Calculated properties

Within transition-state theory on RPBE//r2SCAN+rVV10, the reaction O-Cr(acac)2* + H2O → O-Cr(OH)(acac)* + Hacac (co-reactant's ligand exchange; following O-H* + Cr(acac)3 → O-Cr(acac)2* + Hacac; the grafted Cr is bonded to one O and one OH of the surface) on silanol-terminated SiO2(101) in the α-cristobalite structure, α_OH = 4.9 OH/nm² (single silanols only) (1.63 nm² surface cell) (remark: r2SCAN+rVV10 missed its lab check on barriers; a lower path may exist; the products lie above the transition state; the saddle may be that of another motion) is found to have a lg(r/s⁻¹) per free surface site, gas → TS, 1 Torr, 100 °C of -9.0, a lg(r/s⁻¹) per free surface site, gas → TS, 1 Torr, 200 °C of -6.8, a lg(r/s⁻¹) per free surface site, gas → TS, 1 Torr, 300 °C of -5.3, a lg(r/s⁻¹) per free surface site, gas → TS, 1 Torr, 400 °C of -4.3, a log10[k(100 °C)/s⁻¹], starting from the adsorbed state of -1.9 and a log10[k(200 °C)/s⁻¹], starting from the adsorbed state of 1.2. The etch step (*N)SiF3 + HF(g) → *NH + SiF4(g) (HF breaking the last Si-N back bond, with a neighbouring group of the surface as the proton's relay; once the site has reacted with 2 HF) on a-Si3N4 with 4.3 NH2/nm² and 4.3 NH/nm² (initial coordination shell of the reacting Si: 3 F at 1.58, 1.58 and 1.58 Å plus 1 N at 1.67 Å, scissile bond 1.67 Å, supercell area 1.16 nm²) was studied in transition-state theory on RPBE//r2SCAN+rVV10 (remark: r2SCAN+rVV10 missed its lab check on barriers; a higher saddle may lie on the way; its edge-sharing tetrahedra may be unusually reactive; one patch of a glass that a learned potential made; one site of one small amorphous model; the surface is metastable, as it has a lower form), where its common logarithm of the rate in s⁻¹ per empty site for crossing the barrier from the gas at 1 Torr and 250 °C equals -16.0, its common logarithm of the rate in s⁻¹ per empty site for crossing the barrier from the gas at 1 Torr and 600 °C equals -8.5, its log₁₀ k, k in s⁻¹, for crossing the barrier from an intermediate at 25 °C equals -26.8, its log₁₀ k, k in s⁻¹, for crossing the barrier from an intermediate at 250 °C equals -9.6 and its log₁₀ k, k in s⁻¹, for crossing the barrier from an intermediate at 600 °C equals -0.5. The reaction H2S(g) → SH* + H* (dissociative adsorption; SH goes to the Ge adatom and H to the Ge rest atom) at an adatom and the nearest rest atom (bare Ge and bare Ge) on clean Ge(111)-2×2 with adatoms (1.66 nm² cell) was studied in transition-state theory on rev-vdW-DF2//r2SCAN+rVV10 (remark: r2SCAN+rVV10 missed its lab check on barriers), where its lg(r/s⁻¹) per free surface site, gas → TS, 1 Torr, 300 °C equals 2.4, its lg(r/s⁻¹) per free surface site, gas → TS, 1 Torr, 400 °C equals 2.4, its lg(r/s⁻¹) per free surface site, gas → TS, 1 Torr, 500 °C equals 2.4, its log10[k(300 °C)/s⁻¹], starting from the adsorbed state equals 9.1, its log10[k(400 °C)/s⁻¹], starting from the adsorbed state equals 9.3 and its log10[k(500 °C)/s⁻¹], starting from the adsorbed state equals 9.4. Within transition-state theory on rev-vdW-DF2//r2SCAN+rVV10, the reaction NH3 → NH2* + H* (dissociative adsorption) on clean GaAs(110) (1.35 nm² surface cell) (remark: r2SCAN+rVV10 missed its lab check on barriers) is found to have a lg(r/s⁻¹) per free surface site, gas → TS, 1 Torr, 300 °C of -4.0, a lg(r/s⁻¹) per free surface site, gas → TS, 1 Torr, 400 °C of -3.0, a log10[k(100 °C)/s⁻¹], starting from the adsorbed state of -11.0, a log10[k(200 °C)/s⁻¹], starting from the adsorbed state of -5.9, a log10[k(300 °C)/s⁻¹], starting from the adsorbed state of -2.5 and a log10[k(400 °C)/s⁻¹], starting from the adsorbed state of -0.1. Within transition-state theory on rev-vdW-DF2//r2SCAN+rVV10, the reaction Al(CH3)3(g) → Al(CH3)2* + CH3* (dissociative adsorption) at the two atoms of one dimer (bare As and bare As) on clean InAs(001)-β2(2×4) (at a top dimer, A_cell = 2.96 nm²) (remark: r2SCAN+rVV10 missed its lab check on barriers) is found to have a lg(r/s⁻¹) per free surface site, gas → TS, 1 Torr, 400 °C of -3.9, a lg(r/s⁻¹) per free surface site, gas → TS, 1 Torr, 550 °C of -3.1, a lg(r/s⁻¹) per free surface site, gas → TS, 1 Torr, 700 °C of -2.5, a log10[k(400 °C)/s⁻¹], starting from the adsorbed state of 4.1, a log10[k(550 °C)/s⁻¹], starting from the adsorbed state of 5.7 and a log10[k(700 °C)/s⁻¹], starting from the adsorbed state of 6.8. Within transition-state theory on rev-vdW-DF2//r2SCAN+rVV10, the reaction (O)2AlMe* + H2O → (O)2Al(OH)* + CH4 (co-reactant's ligand exchange; following O-H* + AlMe3 → O-AlMe2* + CH4 and then O-H* + O-AlMe2* → (O)2AlMe* + CH4; the grafted Al is bonded to two O and one OH of the surface) on hydroxylated α-Al2O3(0001) with 15.3 bridging OH/nm² (1.37 nm² surface cell) (remark: r2SCAN+rVV10 missed its lab check on barriers) is found to have a lg(r/s⁻¹) per free surface site, gas → TS, 1 Torr, 100 °C of -4.8, a lg(r/s⁻¹) per free surface site, gas → TS, 1 Torr, 200 °C of -3.4, a lg(r/s⁻¹) per free surface site, gas → TS, 1 Torr, 300 °C of -2.5, a lg(r/s⁻¹) per free surface site, gas → TS, 1 Torr, 400 °C of -1.9, a log10[k(100 °C)/s⁻¹], starting from the adsorbed state of -2.1 and a log10[k(200 °C)/s⁻¹], starting from the adsorbed state of 0.9. Within transition-state theory on rev-vdW-DF2//r2SCAN+rVV10, the etch step (*Ge)(*Si)(*SiF)GeF + HF(g) → (*Ge)(*Si)GeF2 + *SiHF (HF breaking the Ge-Si dimer bond) on Si0.5Ge0.5(100)-(2×1), with one F on each dimer atom (at the Ge that starts bonded to F at 1.75, Si at 2.40, Si at 2.47 and Ge at 2.44 Å, whose 2.47 Å bond breaks, 1.22 nm² cell) (remark: r2SCAN+rVV10 missed its lab check on barriers; one random arrangement of the alloy) is found to have a common logarithm of the rate in s⁻¹ per empty site for crossing the barrier from the gas at 1 Torr and 25 °C of -14.2, a common logarithm of the rate in s⁻¹ per empty site for crossing the barrier from the gas at 1 Torr and 250 °C of -6.7, a common logarithm of the rate in s⁻¹ per empty site for crossing the barrier from the gas at 1 Torr and 600 °C of -2.7, a log base 10 of the per-second reaction rate constant of the adsorbed species at 25 °C of -12.2, a log base 10 of the per-second reaction rate constant of the adsorbed species at 250 °C of -1.4 and a log base 10 of the per-second reaction rate constant of the adsorbed species at 600 °C of 4.3. Within transition-state theory on HSE06-D3(BJ)//r2SCAN+rVV10 with a ωB97M-V cluster correction, the reaction GeH3SiH3(g) + H* → SiH3* + GeH4(g) (exchange with a surface group; the molecule's Si atom gives one of its own H atoms to the leaving group, and takes the surface's) at a surface Si atom on (001)-oriented silicon with a chemisorbed hydrogen adlayer (2×1 reconstruction) (2.36 nm² supercell) (remark: not checked against measurements; a lower path may exist) is found to have a log_10 r for barrier crossing from the gas phase (r in s⁻¹ per unoccupied site, p = 1 Torr, T = 400 °C) of -10.2, a log_10 r for barrier crossing from the gas phase (r in s⁻¹ per unoccupied site, p = 1 Torr, T = 600 °C) of -7.2, a log_10 r for barrier crossing from the gas phase (r in s⁻¹ per unoccupied site, p = 1 Torr, T = 800 °C) of -5.3, a log_10 r for barrier crossing from the gas phase (r in s⁻¹ per unoccupied site, p = 1 Torr, T = 1000 °C) of -4.0, a base-10 log of the elementary-step rate constant, in s⁻¹, from the adsorbed initial state at 400 °C of -2.8 and a base-10 log of the elementary-step rate constant, in s⁻¹, from the adsorbed initial state at 600 °C of 0.9. The reaction O-SiH2(NHtBu)* + H2O → O-SiH2(OH)* + tBuNH2 (co-reactant's ligand exchange; following O-H* + SiH2(NHtBu)2 → O-SiH2(NHtBu)* + tBuNH2; the grafted Si is bonded to two O of the surface) on hydroxylated monoclinic HfO2(-111), with 2.3 terminal OH and 2.3 bridging OH per nm² (1.31 nm² cell) was studied in transition-state theory on r2SCAN+rVV10 (remark: this method missed its lab check on barriers; a higher saddle may lie on the way; the barrier may be largely the molecule's release from another site), where its lg(r/s⁻¹) per free surface site, gas → TS, 1 Torr, 400 °C equals -3.2, its log10[k(100 °C)/s⁻¹], starting from the adsorbed state equals -13.9, its log10[k(200 °C)/s⁻¹], starting from the adsorbed state equals -8.2, its log10[k(300 °C)/s⁻¹], starting from the adsorbed state equals -4.5 and its log10[k(400 °C)/s⁻¹], starting from the adsorbed state equals -1.9. The etch step (*N)(*O)2Si(NH2) + HF(g) → (*N)(*O)2SiF + NH3(g) (HF replacing NH2, with a neighbouring group of the surface as the proton's relay) on amorphous Si2N2O with 1.7 NH2, 3.4 OH and 3.4 NH per nm² (at the Si that starts bonded to O at 1.63, O at 1.64, N at 1.71 and N at 1.72 Å, whose 1.71 Å bond breaks, 1.18 nm² cell) was studied in transition-state theory on RPBE//r2SCAN+rVV10 (remark: r2SCAN+rVV10 missed its lab check on barriers; its edge-sharing tetrahedra may be unusually reactive; one patch of a glass that a learned potential made; one site of one small amorphous model; the surface is metastable, as it has a lower form), where its common logarithm of the rate in s⁻¹ per empty site for crossing the barrier from the gas at 1 Torr and 250 °C equals -3.7, its common logarithm of the rate in s⁻¹ per empty site for crossing the barrier from the gas at 1 Torr and 600 °C equals -2.0, its log base 10 of the per-second reaction rate constant of the adsorbed species at 25 °C equals -5.9, its log base 10 of the per-second reaction rate constant of the adsorbed species at 250 °C equals 1.5 and its log base 10 of the per-second reaction rate constant of the adsorbed species at 600 °C equals 5.4. The ligand transfer F* + Zn(CH3)2 → CH3* + ZnF(CH3), which hands CH3 to a top In atom (originally bonded to 3 O and 3 F) on fluorine-terminated bixbyite-type In2O3(111) with a F surface density of 3.4 nm⁻² (1.78 nm² surface cell) was studied in transition-state theory on RPBE//r2SCAN+rVV10 (remark: r2SCAN+rVV10 missed its lab check on barriers; a higher saddle may lie on the way; the barrier may be largely the molecule's release from another site), where its log10 of the pseudo-first-order rate constant in s⁻¹ per free site, from the gas at 1 Torr and 150 °C equals -15.7, its log10 of the pseudo-first-order rate constant in s⁻¹ per free site, from the gas at 1 Torr and 250 °C equals -12.5 and its log10 of the pseudo-first-order rate constant in s⁻¹ per free site, from the gas at 1 Torr and 350 °C equals -10.3. The reaction AlCH3(g) + H* → AlH(CH3)* (insertion in a surface bond) at a surface Ga atom on H-covered (0001) surface of GaN (fractional H surface coverage 0.75, slab supercell with 1.05 nm² surface area per side) was studied in transition-state theory on HSE06-D3(BJ)//r2SCAN+rVV10 (remark: not checked against measurements; a higher saddle may lie on the way; a lower path may exist), where its lg(r/s⁻¹) per free surface site, gas → TS, 1 Torr, 1100 °C equals 2.4, its log10[k(700 °C)/s⁻¹], starting from the adsorbed state equals -1.3, its log10[k(900 °C)/s⁻¹], starting from the adsorbed state equals 1.2 and its log10[k(1100 °C)/s⁻¹], starting from the adsorbed state equals 2.9. Within transition-state theory on rev-vdW-DF2//r2SCAN+rVV10, the reaction SiF4(g) → SiF3* + F* (dissociative adsorption) at two neighbouring top atoms (bare C and bare C) on otherwise H-passivated 4H-SiC(000-1) (0.98 nm² surface cell) (remark: r2SCAN+rVV10 missed its lab check on barriers; a barrierless path may exist; a lower path may exist; its electronic state is in doubt) is found to have a lg(r/s⁻¹) per free surface site, gas → TS, 1 Torr, 1100 °C of 2.2, a lg(r/s⁻¹) per free surface site, gas → TS, 1 Torr, 1350 °C of 2.4 and a lg(r/s⁻¹) per free surface site, gas → TS, 1 Torr, 1600 °C of 2.5. Within transition-state theory on rev-vdW-DF2//r2SCAN+rVV10, the reaction AsH3(g) → AsH2* + H* (dissociative adsorption; AsH2 goes to the In atom and H to the P atom) at two top atoms that face each other across a trough (bare In and bare P) on clean (110) surface of InP (1.47 nm² supercell) (remark: r2SCAN+rVV10 missed its lab check on barriers) is found to have a log_10 r for barrier crossing from the gas phase (r in s⁻¹ per unoccupied site, p = 1 Torr, T = 400 °C) of 4.6, a log_10 r for barrier crossing from the gas phase (r in s⁻¹ per unoccupied site, p = 1 Torr, T = 550 °C) of 4.3, a log_10 r for barrier crossing from the gas phase (r in s⁻¹ per unoccupied site, p = 1 Torr, T = 700 °C) of 4.1, a base-10 log of the elementary-step rate constant, in s⁻¹, from the adsorbed initial state at 400 °C of 10.7, a base-10 log of the elementary-step rate constant, in s⁻¹, from the adsorbed initial state at 550 °C of 11.0 and a base-10 log of the elementary-step rate constant, in s⁻¹, from the adsorbed initial state at 700 °C of 11.2. Within transition-state theory on RPBE//r2SCAN+rVV10, the ligand transfer F* + HBr → Br* + HF, which hands Br to a top Al atom (originally bonded to 4 F and 2 O) on a-AlOF (1.39 nm² surface cell) (remark: r2SCAN+rVV10 missed its lab check on barriers; a higher saddle may lie on the way; one site of one small amorphous model; the barrier may be largely the molecule's release from another site; the starting site has a lower form) is found to have a log10 of the pseudo-first-order rate constant in s⁻¹ per free site, from the gas at 1 Torr and 150 °C of -8.7, a log10 of the pseudo-first-order rate constant in s⁻¹ per free site, from the gas at 1 Torr and 250 °C of -6.7 and a log10 of the pseudo-first-order rate constant in s⁻¹ per free site, from the gas at 1 Torr and 350 °C of -5.3. Within transition-state theory on RPBE//r2SCAN+rVV10, the ligand transfer F* + SiFCl3 → Cl* + SiF2Cl2, which hands Cl to a top Zr atom (originally bonded to 6 F) on (100) crystal plane of beta-phase ZrF4, as a surface (1.54 nm² surface cell) (remark: r2SCAN+rVV10 missed its lab check on barriers) is found to have a log10 of the pseudo-first-order rate constant in s⁻¹ per free site, from the gas at 1 Torr and 150 °C of -21.6, a log10 of the pseudo-first-order rate constant in s⁻¹ per free site, from the gas at 1 Torr and 250 °C of -17.5 and a log10 of the pseudo-first-order rate constant in s⁻¹ per free site, from the gas at 1 Torr and 350 °C of -14.7.